r2SCAN predicts that an O atom (neighbours Ga at 1.85 Å (which has 4 O), Zn at 2.03 Å (4 O), In at 2.12 Å (5 O); 3.22 Å from the defect) at an O vacancy (charge 0; the missing O was bonded to 3 In; nearest metals In at 1.3 Å, In at 2.2 Å, In at 3.0 Å, Zn at 3.3 Å and In at 3.3 Å) in non-crystalline In–Ga–Zn oxide with [In]:[Ga]:[Zn] = 5:1:6 (remark: such values missed their lab check; a learned potential made the glass; includes a lasting rearrangement of the glass) has a nuclear quadrupole coupling constant C_Q of ¹⁷O of 5.57 MHz and an electric field gradient asymmetry parameter of 0.14.
HSE06 on r²SCAN geometries predicts that an O atom (bonded to 1 In, 1 Ga and 2 Zn; 3.03 Å from the defect) at an O vacancy (charge +2; the missing O was bonded to 1 Ga and 3 Zn; nearest metals Zn at 2.2 Å, Zn at 2.4 Å, Ga at 2.4 Å, Zn at 2.6 Å and Ga at 3.1 Å) in non-crystalline In–Ga–Zn oxide with [In]:[Ga]:[Zn] = 1:1:4 (remark: such values missed their lab check; a learned potential made the glass) has a nuclear quadrupole coupling constant C_Q of ¹⁷O of -1.28 MHz.
HSE06 on r²SCAN geometries predicts that an O atom (bonded to 4 In at 2.12 to 2.28 Å) in amorphous In2O3 (melt-quench model no. 4, without defects) (remark: such values missed their lab check; a learned potential made the glass) has a nuclear quadrupole coupling constant C_Q of ¹⁷O of -3.31 MHz.
HSE06 on r²SCAN geometries predicts that an O atom (bonded to 1 In and 2 Ga; 3.16 Å from the defect) at interstitial H (charge +1; as a hydroxyl; nearest metals Ga at 2.3 Å, Zn at 2.4 Å, Zn at 2.7 Å, Zn at 2.7 Å and Ga at 3.2 Å) in amorphous In-Ga-Zn oxide (In:Ga:Zn = 1:3:2) (remark: such values missed their lab check; a learned potential made the glass) has a nuclear quadrupole coupling constant C_Q of ¹⁷O of 4.98 MHz.
LAK on r²SCAN geometries gives an O atom (bonded to 2 Ga and 1 Zn; 1.83 Å from the defect) at interstitial H (charge -1; as a hydroxyl; nearest metals Ga at 2.4 Å, Zn at 2.5 Å, Zn at 2.5 Å, Zn at 2.9 Å and Ga at 3.1 Å) in amorphous InGaZnO4 with a low mass density of 5.53 g cm⁻³ (remark: such values missed their lab check; a learned potential made the glass; it may ionize in a larger cell; metals trap two of the electrons, and in HSE06 such forms are almost never as stable as charge +1; includes a lasting rearrangement of the glass) a nuclear quadrupole coupling constant C_Q of ¹⁷O of 3.01 MHz.
r²SCAN with semicore states gives an O atom (bonded to 1 In, 1 Ga and 2 Zn at 1.85 to 2.12 Å) in non-crystalline In–Ga–Zn oxide with [In]:[Ga]:[Zn] = 1:3:6 (melt-quench model no. 2, without defects) (remark: such values missed their lab check; a learned potential made the glass) a nuclear quadrupole coupling constant C_Q of ¹⁷O of 2.21 MHz.
r²SCAN with semicore states gives an O atom (bonded to 3 In at 2.06 to 2.23 Å) in amorphous ternary oxide containing indium and gallium in a mole ratio of 2 to 1 (melt-quench model no. 1, without defects) (remark: such values missed their lab check; a learned potential made the glass) a nuclear quadrupole coupling constant C_Q of ¹⁷O of -2.97 MHz.
HSE06 on r²SCAN geometries gives an O atom (bonded to 3 In and 1 Zn at 2.04 to 2.21 Å) in amorphous ternary oxide containing indium and zinc in a mole ratio of 1 to 2 (melt-quench model no. 1, without defects) (remark: such values missed their lab check; a learned potential made the glass) a nuclear quadrupole coupling constant C_Q of ¹⁷O of 2.41 MHz.
r2SCAN predicts that an O atom (bonded to 3 In and 1 Zn; 2.92 Å from the defect) at an O vacancy holding one H (charge +1; as H on metal; the missing O was bonded to 3 In and 1 Zn; nearest metals Zn at 2.0 Å, In at 2.2 Å, In at 2.2 Å, In at 2.7 Å and Zn at 3.3 Å) in amorphous ternary oxide containing indium and zinc in a mole ratio of 1 to 1 (remark: such values missed their lab check; a learned potential made the glass) has a nuclear quadrupole coupling constant C_Q of ¹⁷O of -2.63 MHz and an electric field gradient asymmetry parameter of 0.36.
r²SCAN with semicore states gives an O atom (bonded to 1 In and 3 Zn at 1.95 to 2.22 Å) in amorphous ternary oxide containing indium and zinc in a mole ratio of 1 to 3 (melt-quench model no. 2, without defects) (remark: such values missed their lab check; a learned potential made the glass) a nuclear quadrupole coupling constant C_Q of ¹⁷O of 1.52 MHz.
LAK on r²SCAN geometries predicts that an O atom (bonded to 1 In and 2 Ga; 2.90 Å from the defect) at interstitial H (charge +1; as a hydroxyl; nearest metals Ga at 2.5 Å, In at 2.6 Å, In at 2.6 Å, In at 2.9 Å and In at 2.9 Å) in amorphous ternary oxide containing indium and gallium in a mole ratio of 1 to 2 (remark: such values missed their lab check; a learned potential made the glass; includes a lasting rearrangement of the glass) has a nuclear quadrupole coupling constant C_Q of ¹⁷O of 4.73 MHz.
HSE06 on r²SCAN geometries gives an O atom (bonded to 1 In and 2 Ga at 1.84 to 2.10 Å) (the higher in coupling of 2 such) in amorphous ternary oxide containing indium and gallium in a mole ratio of 1 to 5 (melt-quench model no. 2, without defects) (remark: such values missed their lab check; a learned potential made the glass) a nuclear quadrupole coupling constant C_Q of ¹⁷O of 5.63 MHz.
HSE06 on r²SCAN geometries predicts that an O atom (bonded to 3 Ga; 3.72 Å from the defect) at an O vacancy (charge +2; the missing O was bonded to 3 Ga; nearest metals Ga at 2.4 Å, Ga at 2.4 Å, Ga at 3.0 Å, Ga at 3.2 Å and Ga at 3.5 Å) in amorphous Ga2O3 (remark: such values missed their lab check; a learned potential made the glass; includes a lasting rearrangement of the glass) has a nuclear quadrupole coupling constant C_Q of ¹⁷O of 5.51 MHz.
r2SCAN predicts that an O atom (bonded to 1 In and 3 Zn; to 1 In and 2 Zn without the defect; 2.64 Å from the defect) at interstitial H (charge -1; as H on metal; nearest metals Zn at 1.7 Å, In at 1.9 Å, Zn at 2.5 Å, Ga at 3.0 Å and In at 3.1 Å) in non-crystalline In–Ga–Zn oxide with [In]:[Ga]:[Zn] = 3:1:1 (remark: such values missed their lab check; a learned potential made the glass; usually not the lowest form at this charge) has a nuclear quadrupole coupling constant C_Q of ¹⁷O of 4.15 MHz and an electric field gradient asymmetry parameter of 0.12.
r2SCAN gives an O atom (bonded to 3 In and 1 Zn; 2.86 Å from the defect) at interstitial H (charge -1; as a hydroxyl; nearest metals Zn at 2.4 Å, Zn at 2.4 Å, In at 2.6 Å, In at 2.7 Å and In at 2.9 Å) in amorphous In-Ga-Zn oxide (In:Ga:Zn = 3:1:2) (remark: such values missed their lab check; a learned potential made the glass; the structure isn't a minimum in HSE06; it may ionize in a larger cell; metals trap two of the electrons, and in HSE06 such forms are almost never as stable as charge +1; includes a lasting rearrangement of the glass) a nuclear quadrupole coupling constant C_Q of ¹⁷O of -1.36 MHz and an electric field gradient asymmetry parameter of 0.88.
HSE06 on r²SCAN geometries gives an O atom (bonded to 3 In; 3.37 Å from the defect) at an O vacancy (charge 0; the missing O was bonded to 2 In and 2 Zn; nearest metals In at 1.4 Å, Zn at 1.8 Å, Zn at 2.6 Å, In at 2.6 Å and Zn at 3.1 Å) in non-crystalline In–Ga–Zn oxide with [In]:[Ga]:[Zn] = 5:1:3 (remark: such values missed their lab check; a learned potential made the glass; the sign means little, as η is near 1) a nuclear quadrupole coupling constant C_Q of ¹⁷O of -4.12 MHz.
r2SCAN predicts that an O atom (bonded to 1 In and 2 Ga; 2.35 Å from the defect) at an O vacancy holding one H (charge -1; as H on metal; the missing O was bonded to 1 In and 2 Ga; nearest metals Ga at 1.6 Å, Ga at 2.2 Å, In at 2.5 Å, Ga at 2.7 Å and Ga at 3.5 Å) in non-crystalline In–Ga–Zn oxide with [In]:[Ga]:[Zn] = 2:3:1 (remark: such values missed their lab check; a learned potential made the glass; it may ionize in a larger cell; metals trap two of the electrons, and in HSE06 such forms are almost never as stable as charge +1) has a nuclear quadrupole coupling constant C_Q of ¹⁷O of 5.65 MHz and an electric field gradient asymmetry parameter of 0.28.
HSE06 on r²SCAN geometries predicts that an O atom (bonded to 2 In and 1 Ga; 3.74 Å from the defect) at an O vacancy (charge 0; the missing O was bonded to 1 In and 2 Ga; nearest metals Ga at 1.4 Å, In at 1.7 Å, Ga at 2.9 Å, Zn at 3.3 Å and Ga at 3.4 Å) in non-crystalline In–Ga–Zn oxide with [In]:[Ga]:[Zn] = 1:2:1 (remark: such values missed their lab check; a learned potential made the glass) has a nuclear quadrupole coupling constant C_Q of ¹⁷O of 7.32 MHz.
LAK on r²SCAN geometries gives an O atom (bonded to 2 In and 1 Zn; to 3 In and 1 Zn without the defect; 1.49 Å from the defect) at an O vacancy holding two H (charge +2; as one H on metal and a hydroxyl; the missing O was bonded to 3 In and 1 Zn; nearest metals In at 1.9 Å, In at 2.3 Å, Zn at 2.6 Å, In at 2.8 Å and In at 3.4 Å) in amorphous In-Ga-Zn oxide (In:Ga:Zn = 10:1:1) (remark: such values missed their lab check; a learned potential made the glass) a nuclear quadrupole coupling constant C_Q of ¹⁷O of 2.39 MHz.
r²SCAN with semicore states gives an O atom (bonded to 2 In and 1 Zn at 1.99 to 2.08 Å) in amorphous In-Ga-Zn oxide (In:Ga:Zn = 2:1:2) (defect-free, quenched sample 3) (remark: such values missed their lab check; a learned potential made the glass) a nuclear quadrupole coupling constant C_Q of ¹⁷O of 4.58 MHz.
HSE06 on r²SCAN geometries gives an O atom (bonded to 3 In and 1 Ga; 3.96 Å from the defect) at interstitial H (charge -1; as a hydroxyl; nearest metals Zn at 2.5 Å, In at 2.6 Å, In at 2.6 Å, Zn at 2.9 Å and Ga at 3.0 Å) in non-crystalline In–Ga–Zn oxide with [In]:[Ga]:[Zn] = 2:2:1 (remark: such values missed their lab check; a learned potential made the glass; metals trap two of the electrons, and in HSE06 such forms are almost never as stable as charge +1; includes a lasting rearrangement of the glass) a nuclear quadrupole coupling constant C_Q of ¹⁷O of 2.73 MHz.
r2SCAN gives an O atom (bonded to 1 In, 2 Ga and 1 Zn; 2.47 Å from the defect) at an O vacancy (charge +2; the missing O was bonded to 3 Ga; nearest metals Ga at 1.8 Å, Ga at 2.1 Å, Ga at 2.3 Å, In at 2.8 Å and Ga at 3.3 Å) in non-crystalline In–Ga–Zn oxide with [In]:[Ga]:[Zn] = 1:4:1 (remark: such values missed their lab check; a learned potential made the glass; includes a lasting rearrangement of the glass) a nuclear quadrupole coupling constant C_Q of ¹⁷O of 3.70 MHz and an electric field gradient asymmetry parameter of 0.84.
HSE06 on r²SCAN geometries predicts that an O atom (bonded to 1 In, 1 Ga and 1 Zn; 2.71 Å from the defect) at an O vacancy holding two H (charge 0; as two H on metals; the missing O was bonded to 3 In and 1 Zn; nearest metals In at 2.0 Å, In at 2.2 Å, In at 2.3 Å, Zn at 3.1 Å and Ga at 3.6 Å) in amorphous In-Ga-Zn oxide (In:Ga:Zn = 2:1:1) (remark: such values missed their lab check; a learned potential made the glass) has a nuclear quadrupole coupling constant C_Q of ¹⁷O of 5.85 MHz.
HSE06 on r²SCAN geometries gives an O atom (bonded to 1 In and 3 Zn; 2.98 Å from the defect) at an O vacancy (charge +2; the missing O was bonded to 4 Zn; nearest metals Zn at 1.9 Å, Zn at 2.0 Å, Zn at 2.1 Å, Zn at 2.5 Å and Zn at 2.9 Å) in amorphous In-Zn oxide (In:Zn = 1:5) (remark: such values missed their lab check; a learned potential made the glass) a nuclear quadrupole coupling constant C_Q of ¹⁷O of -2.07 MHz.
r2SCAN predicts that an O atom (bonded to 2 Ga and 1 Zn; 3.23 Å from the defect) at an O vacancy (charge 0; the missing O was bonded to 1 Ga and 3 Zn; nearest metals Zn at 1.5 Å, Ga at 1.7 Å, Zn at 1.8 Å, Zn at 2.5 Å and Ga at 3.3 Å) in amorphous ternary oxide containing gallium and zinc in a mole ratio of 1 to 1 (remark: such values missed their lab check; a learned potential made the glass) has a nuclear quadrupole coupling constant C_Q of ¹⁷O of 5.23 MHz and an electric field gradient asymmetry parameter of 0.24.
LAK on r²SCAN geometries gives an O atom (bonded to 3 In and 1 Zn at 2.03 to 2.30 Å) in amorphous In-Zn oxide (In:Zn = 2:1) (defect-free, quenched sample 1) (remark: such values missed their lab check; a learned potential made the glass; the sign means little, as η is near 1) a nuclear quadrupole coupling constant C_Q of ¹⁷O of 3.17 MHz.
r²SCAN with semicore states predicts that an O atom (bonded to 3 In and 1 Zn at 1.95 to 2.26 Å) in non-crystalline In–Ga–Zn oxide with [In]:[Ga]:[Zn] = 4:1:1 (melt-quench model no. 3, without defects) (remark: such values missed their lab check; a learned potential made the glass) has a nuclear quadrupole coupling constant C_Q of ¹⁷O of -1.94 MHz.
r2SCAN predicts that an O atom (bonded to 3 In; 3.07 Å from the defect) at interstitial H (charge -1; as a hydroxyl; nearest metals Ga at 2.4 Å, In at 2.8 Å, In at 2.9 Å, In at 3.1 Å and Ga at 3.1 Å) in non-crystalline In–Ga–Zn oxide with [In]:[Ga]:[Zn] = 3:2:1 (remark: such values missed their lab check; a learned potential made the glass; metals trap two of the electrons, and in HSE06 such forms are almost never as stable as charge +1; includes a lasting rearrangement of the glass) has a nuclear quadrupole coupling constant C_Q of ¹⁷O of 6.00 MHz and an electric field gradient asymmetry parameter of 0.29.
HSE06 on r²SCAN geometries gives an O atom (bonded to 3 In and 1 Zn; 3.48 Å from the defect) at interstitial H (charge -1; as a hydroxyl; nearest metals In at 2.4 Å, In at 2.6 Å, In at 2.6 Å, In at 2.9 Å and In at 3.0 Å) in amorphous ternary oxide containing indium and zinc in a mole ratio of 5 to 1 (remark: such values missed their lab check; a learned potential made the glass; it may ionize in a larger cell; metals trap two of the electrons, and in HSE06 such forms are almost never as stable as charge +1; includes a lasting rearrangement of the glass) a nuclear quadrupole coupling constant C_Q of ¹⁷O of 2.02 MHz.